r2SCAN meta-GGA run on diamond cubic Si (space group Fd-3m), interstitial C next to interstitial O, charge 0 (remark: such values missed their lab check; one k-point can split like atoms by about 0.3 eV; the frozen core may make Si's shifts 10 to 20% too large) finished: average initial-state Si 2p core-level shift (CLS, binding-energy scale) from pristine bulk for 2 atoms in the shell 4.2 Å from the defect center, lower in value of the shell's 2 environments = -0.28 eV, initial-state ΔE_B(Si 2p) w.r.t. perfect crystal (avg. of 2 atoms at r = 4.2 Å from defect center, higher-valued of 2 site types at this r) = -0.02 eV, initial-state shift in Si 2p core-electron binding energy (ΔCEBE) from its perfect-crystal value, for a single atom 4.7 Å from the defect center = 0.28 eV